When ferroelectric LiNbO3 (R3c) (-1% uniaxial strain along [1-100]) is calculated with AM05 (remark: doubtful), the electron effective mass m* is 1.09 m_e.
When cinnabar-type HgSe (at the lattice parameters of HgS) is calculated with PBE+D3(BJ), the electron effective mass m* is 1.59 m_e. Measurements on unstrained HgSe (F-43m) find an electron mass of 0.03 m_e (density-of-states).
When ordered Mg₀.₅Zn₀.₂₅Cd₀.₂₅O (P-4m2, no. 115) (under uniaxial strain of -2% in the [110] direction) is calculated with PBE+D3, the electron effective mass m* is 0.25 m_e.
We ran PBE on alpha-Zn₃P₂ (P4₂/nmc, no. 137) (under uniaxial strain of +0.8% in the [100] direction) (remark: doubtful: the gap is so narrow that the bands may be inverted) and found that its electron effective mass m* is 0.14 m_e.